We ran r2SCAN+rVV10 on Mg3MnO4 in Pmn21 and found that its magnetic moment per atom is 0.00 μ_B/atom. When lithium metastannate in C2/m is calculated with r2SCAN+rVV10, the magnetic moment per atom is 0.00 μ_B/atom. When Hg2PbBr2 in Pnma is calculated with r2SCAN+rVV10, the magnetic moment per atom is 0.00 μ_B/atom. When SbPO2F4 in P-1 is calculated with r2SCAN+D4, the magnetic moment per atom is 0.00 μ_B/atom. We ran r2SCAN+U on NiCuF5 in Cc and found that its magnetic moment per atom is 0.00 μ_B/atom. When Na4Al3Si3O12Br in P-43n is calculated with r2SCAN, the magnetic moment per atom is 0.00 μ_B/atom. When MoTiBa2O6 in Fm-3m is calculated with r2SCAN, the magnetic moment per atom is 0.00 μ_B/atom. We ran r2SCAN on MoNaRb2Cl6 in P-6m2 and found that its magnetic moment per atom is 0.00 μ_B/atom.